Ti3MoSi2 (P-3m1) by SCAN+rVV10 -> N(E) within ~0.2 eV of E$_{F}$ 0.653 states/eV per atom
Hf4ZnC2P (P-6m2) by DFT (r2SCAN) -> N(E) within ~0.2 eV of E$_{F}$ 0.438 states/eV per atom